Calculated properties

| compound | space group | system | functional | remark | result | observed |
|---|---|---|---|---|---|---|
| hexagonal BrCl$_{2}$Cs | P6$_{3}$/mmc, no. 194 | biaxial ε$_{∥}$ = +3%, (0001) plane | PBEsol | - | atomic volume 50 Å3/atom | - |
| tetragonal Cd$_{4}$MgO$_{5}$ | I4/m, no. 87 | - | MS1 | doubtful: it includes the strain energy of another functional's geometry | E$_{form}$ -1.3 eV/atom | - |
| RuAgCu2 | P2/m | on the lattice of NiAgCu2 | HSE06 | - | calculated band gap E$_{g}$ 0.0 eV | - |
| triclinic SnTe$_{4}$Y$_{2}$ | P$\bar{1}$, no. 2 | P$\bar{1}$ ordering | r2SCAN | - | electron band mass 0.51 m_0 | - |
| rock-salt HgSe | Fm$\bar{3}$m, no. 225 | - | HSE06 | doubtful: it includes the strain energy of another functional's geometry | E$_{form}$ -0.1 eV/atom | HgSe (F-43m): formation enthalpy = -43.3 kJ/mol |
| CaFe7O12 | Im-3 | on the lattice of CaZn7O12 | r2SCAN | doubtful | power reflection coefficient at 589 nm 33.38 %; real refractive index (589 nm) 3.224; imaginary part of the refractive index at 589 nm 1.232; real refractive index (193 nm) 1.265; imaginary part of the refractive index at 193 nm 1.079 | - |
| rhombohedral Ba$_{4}$IrS$_{6}$ | R$\bar{3}$c, no. 167 | - | r2SCAN | - | atomic volume 27 Å3/atom | - |
| antiperovskite GeOSr$_{3}$ | Pnma, no. 62 | uniaxial strain ε = +1.2% along [010] | PBEsol0 | doubtful: the k-mesh, or the interpolation on it, may be too coarse | calculated band gap E$_{g}$ 1.4 eV | - |
| monoclinic S$_{3}$W$_{2}$ | P2$_{1}$/m, no. 11 | biaxial ε$_{∥}$ = -0.5%, (001) plane | GFN1-xTB (tight binding) | - | calculated band gap E$_{g}$ 0.0 eV | - |
| Ga3Al2P4As | R3m | on the lattice of Ga3Al2P4Sb | r2SCAN | - | average nearest-neighbor distance ⟨d$_{NN}$⟩ 2.412 Å; ⟨d$_{NN}$⟩ (As site, 4-fold coordination) 2.461 Å | - |
| monoclinic HfN$_{3}$TiZr | P2$_{1}$/m, no. 11 | - | r2SCAN | - | atomic volume 11 Å3/atom | - |
| monoclinic Br$_{2}$I$_{4}$In$_{2}$Sn | C2/m, no. 12 | - | r2SCAN | - | E$_{form}$ -0.7 eV/atom | - |
| tetragonal GaNi$_{9}$Sc$_{2}$ | P4/mmm, no. 123 | biaxial ε$_{∥}$ = +1.2%, (001) plane | r2SCAN | - | density of states N(E) averaged over approximately E$_{F}$ ± 0.4 eV 0.617 states/eV per atom; near-E$_{F}$ spin polarization -55.13 %; largest single-site spin moment (m$_{max}$) 0.431 μB | - |
| tetragonal GeO$_{4}$Zr | I4$_{1}$/a, no. 88 | applied [100]–[001] shear of +4.5% | r2SCAN | - | calculated band gap E$_{g}$ 4.5 eV | - |
| monoclinic IrSnTe | P2$_{1}$/c, no. 14 | - | sX-LDA | - | absorption edge at α = 10 μm⁻¹ 1.132 eV; power reflection coefficient at 589 nm 47.79 %; real refractive index (589 nm) 4.742; imaginary part of the refractive index at 589 nm 1.833; real refractive index (193 nm) 1.340; imaginary part of the refractive index at 193 nm 2.378 | - |
| hexagonal CTi | P$\bar{6}$m2, no. 187 | with the lattice vectors of MoC | WC | doubtful | ⟨v$_{F}$⟩ 2.953 10⁵ m/s | - |
| cubic AgCo$_{2}$S$_{4}$ | Fd$\bar{3}$m, no. 227 | 5 GPa | vdW-DF-C09 | - | density of states N(E) averaged over approximately E$_{F}$ ± 0.4 eV 0.527 states/eV per atom | - |
| LuLa3O | Pm-3m | - | PBEsol | - | atomic volume 26 Å3/atom | - |
| cubic Ru$_{7}$Ti | Fm$\bar{3}$m, no. 225 | - | PBEsol | - | density of states N(E) averaged over approximately E$_{F}$ ± 0.2 eV 1.067 states/eV per atom | - |
| tetragonal Bi$_{2}$NiRuTi$_{2}$ | I$\bar{4}$2d, no. 122 | - | SevenNet-0 (machine-learned potential) | - | E$_{form}$ -0.3 eV/atom | - |
| monoclinic As$_{4}$BaCaMn$_{8}$ | P2/m, no. 10 | - | r2SCAN | doubtful: the cells may be in different spin or electronic states, so their differences needn't come from the stated change | ⟨d$_{NN}$⟩ (Ba site, 6-fold coordination) 3.276 Å | - |
| RbRh3O6 | C2/m | - | PBEsol+DMFT | - | largest long-lived d-shell local moment in the paramagnetic state 0.225 μB; largest equal-time local magnetic moment of any d shell 1.277 μB; quasiparticle mass enhancement 1.246 | - |
| tetragonal Ag$_{2}$GaPd$_{4}$Zn | P4/mmm, no. 123 | - | PET-MAD-S 1.6 (machine-learned potential) | - | elastic tensor component C$_{44}$ 66.42 GPa; Poisson's ratio (Voigt–Reuss–Hill average) 0.336; aggregate compressional wave velocity V$_{P}$ 4.136 km s⁻¹; speed of sound (shear waves, polycrystal) 2.056 km s⁻¹; Θ$_{D}$ (elastic) 277.7 K | - |
| Ti5Mo4Co | P4/mmm | - | SOGGA | - | net magnetic moment μ 0.0 Bohr magnetons per atom | - |